DFT results

amorphous InGaZnO4 (cooled at 3 K/ps), O atom (bonded to 2 In and 1 Ga; to 1 In and 1 Ga without the defect; 3.52 Å from the defect) at an O vacancy (charge +2; the missing O was bonded to 2 In, 1 Ga and 1 Zn; nearest metals In at 2.3 Å, Zn at 2.4 Å, In at 2.4 Å, Ga at 2.7 Å and Zn at 3.2 Å) by r2SCAN meta-GGA (remark: such values missed their lab check; a learned potential made the glass) => ¹⁷O NMR quadrupolar coupling parameter C_Q 5.76 MHz, ηQ 0.56